DFT results

TiZrCN in R3m, No. 160 (-2.4% uniaxial strain along [1-100]) was studied in LAK, where its DOS within ~0.2 eV of E_F equals 0.293 states/eV per atom, its average electron speed at the Fermi level equals 6.804 10⁵ m/s, its strain energy equals 9.076 meV/atom and its uniaxial stress (+ tensile, − compressive) equals -10.77 GPa.

Within BEEF-vdW, Ti2ZnN in P63/mmc (+2% biaxial strain in the (0001) plane, other dimensions held) is found to have a DOS within ~0.2 eV of E_F of 0.517 states/eV per atom, a strain energy of 10.72 meV/atom and a mean in-plane stress (negative in compression) of 6.479 GPa.

Ba₂RuHgO₆ in Fm-3m, No. 225 was studied in LAK, where its DOS within ~0.2 eV of E_F equals 0.578 states/eV per atom, its spin polarization near E_F equals 97.95 % and its maximum local spin moment equals 1.566 μB.

Within r²SCAN+rVV10+SOC, SrCaPd₂Al₄Si₂ in C2, No. 5 (+2.4% biaxial strain in the (100) plane, other dimensions held) is found to have a DOS within ~0.2 eV of E_F of 0.274 states/eV per atom.

Ta₅W₃ in Im-3m, No. 229 was studied in DFT-HSE06, where its DOS within ~0.2 eV of E_F equals 0.822 states/eV per atom.

TiRuNiSi3 in R3m was studied in DFT-PBEsol, where its DOS within ~0.2 eV of E_F equals 0.447 states/eV per atom.

AgCu₄PtSn₂ in Pmm2, No. 25 was studied in DFT-PBEsol, where its DOS within ~0.2 eV of E_F equals 0.303 states/eV per atom.

Within DFT (LDA), ZrNi₂Si₂ in I4/mmm, No. 139 (+2% biaxial strain in the (100) plane, other dimensions held) is found to have a DOS within ~0.2 eV of E_F of 0.607 states/eV per atom.

Within mBEEF, Fe₄PtPd in F-43m, No. 216 (spins parallel) is found to have a DOS within ~0.2 eV of E_F of 0.514 states/eV per atom and a maximum local spin moment of 2.814 μB.

Within DFT-r2SCAN, YCoIr₄ in Cmmm, No. 65 (at 10 GPa) is found to have a DOS within ~0.2 eV of E_F of 1.196 states/eV per atom.

Within DFT-PBEsol, cobalt arsenide sulfide in Pmn2₁, No. 31 (started as Pmn21) is found to have a DOS within ~0.2 eV of E_F of 0.087 states/eV per atom and a relative total energy (Pca21 phase taken as zero) of 9.83 meV/atom.

Within DFT (LDA), CdSnBi2 in Fm-3m (at 1.5 GPa) is found to have a DOS within ~0.2 eV of E_F of 0.567 states/eV per atom and an average electron speed at the Fermi level of 8.835 10⁵ m/s.

Within DFT-r2SCAN, a 2D form of Nb₂S₃Te is found to have a DOS within ~0.2 eV of E_F of 0.759 states/eV per atom.

Within DFT-PBEsol, FeCoSi in P3m1, No. 156 (+1% biaxial strain in the (11-20) plane) is found to have a DOS within ~0.2 eV of E_F of 0.665 states/eV per atom, a spin polarization near E_F of -18.60 %, a maximum local spin moment of 2.620 μB and a mean in-plane stress (negative in compression) of 4.014 GPa.

Within v2-sregTM, V₂IrRh in Cmmm, No. 65 (+3.6% shear strain between [100] and [001]) is found to have a DOS within ~0.2 eV of E_F of 0.628 states/eV per atom.

Within rMS-RPBEl, TaNbNiAl in F-43m, No. 216 is found to have a DOS within ~0.2 eV of E_F of 1.423 states/eV per atom and an average electron speed at the Fermi level of 2.166 10⁵ m/s.